According to DFT-r2SCAN, B3PAsSb (space group Cm) has a hole mass (harmonic mean over directions) of 0.240 m_e.